First-principles data

(10-14) NiCl₂, reaction Ni* + Cl* + C2H6(g) → Ni(C2H5)* + HCl(g) at a top Ni atom (originally bonded to 5 Cl), in-plane supercell area: 1.44 nm2; RPBE//r2SCAN+rVV10 (remark: not checked against measurements; another spin state is close in energy; its electronic state is in doubt); reaction energy of the ligand's uptake 2.47 eV